Computed values

crystal & space group & theory & V/N [Å³ per atom] \\
\hline
HfZr2S3Se3 & R3 & r²SCAN+D3(BJ) & 23.9 \\
Ti$_{2}$Se$_{3}$ & R$\bar{3}$m & BEEF-vdW & 21.8 \\